The 14 O atoms (those within 4 Å of the defect) at an O vacancy (charge 0; the missing O was bonded to 1 In, 1 Ga and 1 Zn; nearest metals Ga at 1.8 Å, In at 2.1 Å, Zn at 2.4 Å, Ga at 2.8 Å and Ga at 3.2 Å) in glassy InGaZnO4 was studied in r2SCAN meta-GGA (remark: not checked against measurements; a learned potential made the glass; it may ionize in a larger cell), where its mean initial-state O 1s binding-energy shift (relative to the same atoms without the defect) equals 0.06 eV.